Computed values

According to N12, pyrite-type tin dioxide (space group Pa3̄) (+0.5% uniaxial strain along [111]) has a lowest optical phonon at the zone centre (negative if imaginary) of 92.14 cm⁻¹.